{"formula": "α-cristobalite SiO2(101) with a surface OCH3 density of 4.9 nm⁻²", "case": "reaction OMe* + BuSH → SBu* + MeOH (BuSH = butanethiol), 1.63 nm² cell", "xc": "r²SCAN+rVV10", "QTAIM charge of the reacting Si atom at the transition state [e]": 3.23, "QTAIM charge of the reacting O atom at the transition state [e]": -1.21, "QTAIM charge of the reacting S atom at the transition state [e]": -0.70, "QTAIM charge of the reacting H atom at the transition state [e]": 0.60}